Task: estimate the r2SCAN, from the Fermi surface result for TiNiPd2 (P4/mmm).
Answer: directionally averaged Drude plasma energy 2.63 eV